Simulation summary

Q: What does r²SCAN ΔSCF on r²SCAN+rVV10 geometries give for a surface Mo atom (bonded to 10 Mo, and to O of the adsorbate; 0.2 Å above the adsorbate-free surface's top heavy atom; one of 2 alike) beside intact adsorbed W(CO)6 on bare Mo(110) (coverage 0.89 per nm²) (remark: its lab check passed, but had no case like this; partly dissociated, with a bond stretched by over 18%)?
A: The Mo 3d5/2 core-level binding energy relative to E_F (calibrated against one experimental peak) is 227.80 eV, the Mo 3d5/2 BE shift from the substrate signal is -0.10 eV, the initial-state component of the Mo 3d5/2 binding energy shift with respect to the substrate line is 0.06 eV and the final-state relaxation term in BE(Mo 3d5/2) − BE(substrate Mo 3d5/2) is -0.16 eV.